Calculated properties

Formula  Space group  System  Functional  Remark  Result
Sr3In2O5Se  P4/mmm  at the lattice parameters of Ba3In2O5Se  HSE12s  without LO-TO splitting  highest optical phonon frequency at Γ 677 1/cm
Cs2AuI  R3m  -  DFT-PBEsol  -  lowest zone-center optical phonon frequency (negative if imaginary) 38.51 1/cm
Y2ZnGeO6  R3  -  DFT-PBEsol  -  theoretical E_gap 3.44 eV
Au2Ag  Immm  -  DFT (r2SCAN)  -  volume per atom 17.5 Å³/atom
ordered Cd0.5Zn0.5S0.75Te0.25  P3m1  at the lattice parameters of Mg2Zn2S3Te  DFT-PBEsol  without LO-TO splitting  highest optical phonon frequency at Γ 337 1/cm
Lu2ZnC  P63/mmc  on the lattice of Sc2ZnC  HSEsol  -  theoretical E_gap 0.00 eV
TaNbPdNi  P4mm  -  OFR2  -  density of states N(E) averaged over approximately E_F ± 0.2 eV 0.624 states/eV per atom; average Fermi velocity 3.806 10⁵ m/s
CaP2O6  C2/m  -  DFT (LDA)  without LO-TO splitting  highest optical phonon frequency at Γ 1265 1/cm
ordered Sn0.75Ge0.25S0.5Se1.5  P3m1  +1.6% (0001) biaxial strain  rVV10  -  volume per atom 25.4 Å³/atom
Y2NiZnSi2  Pmm2  -  PBEsol+DMFT  -  max. long-lived d moment (PM state) 0.050 μ_B; highest instantaneous on-site magnetic moment of the d electrons 0.991 μ_B; quasiparticle mass renormalisation 1.069
Ti2C  Cmcm  on the lattice of Ti2O  HISS  -  theoretical E_gap 0.00 eV
LuWO4  P2/c  at 15 GPa  DFT-PBEsol  -  density of states N(E) averaged over approximately E_F ± 0.4 eV 0.453 states/eV per atom
CdLuNO  Pmma  -  DFT (r2SCAN)  -  m_e* 0.25 m0
TaNb2Pt3Al6  Cmmm  -  DFT-PBEsol  doubtful: the cell and its end members may not have kept one structure  E_mix (ref. NbPtAl2 and TaPtAl2, both P4/mmm) 0.779 meV/atom
WVGeSi3  Cm  -  DFT-PBEsol  -  K_0 197 GPa
SnSi5  I-4m2  -  DFT (r2SCAN)  -  hole effective mass m_h* harmonically averaged over directions 0.191 m0